Computed values

Calculations on triclinic (HF)₃(NF₃) [P1, no. 1] with r2SCAN+D3 yield a magnetic moment of 0.0 Bohr magnetons per atom.

Calculations on trigonal BaMgBiH [P3m1, no. 156] with r²SCAN yield a magnetic moment of 0.0 Bohr magnetons per atom.